We ran DFT-r2SCAN on Ni8Pt2Fe(100) [C2/m] (6.2 Å film) and found that its net magnetic moment is 0.96 μB per atom.